Computed values

| compound | symmetry | method | remark | formation energy from the elements [eV atom⁻¹] |
|---|---|---|---|---|
| tetragonal NaLiCuPS$_4$ | I$\bar{4}$, #82 | LDA | - | -0.82 |
| rhombohedral In$_2$Ga$_3$P$_2$Bi$_3$ | R3m, #160 | WC | doubtful: it includes the strain energy of another functional's geometry | 0.02 |
| tetragonal ZrAuLi | I4mm, #107 | SevenNet-0 (machine-learned potential) | doubtful: it relaxed to a cell whose proportions differ from the given one's by over 8% | -0.34 |
| Ga4As3Sb | Amm2 | r²SCAN | - | -0.36 |
| rhombohedral Mo$_2$AuC | R$\bar{3}$m, #166 | WC | doubtful: it includes the strain energy of another functional's geometry | -0.03 |
| cubic LiScAuGa | F$\bar{4}$3m, #216 | LDA | - | -0.74 |
| Cd3Hg2Zn2Se7 | R3m | PET-OMat-S (machine-learned potential) | - | -0.50 |
| rhombohedral LiNbO$_2$ | R3m, #160 | RPA@r²SCAN | - | -2.54 |
| monoclinic Rb$_2$AuCuSe$_2$ | C2/m, #12 | MS2 | doubtful: it includes the strain energy of another functional's geometry | -0.71 |
| orthorhombic Ca$_2$CdO$_3$ | Immm, #71 | RPA@r²SCAN | - | -2.59 |
| tetragonal Hg$_5$S$_2$Te$_3$ | I$\bar{4}$m2, #119 | r²SCAN | - | -0.19 |
| HfZrW2V4Ge4 | I4mm | PET-OMat-S (machine-learned potential) | - | -0.32 |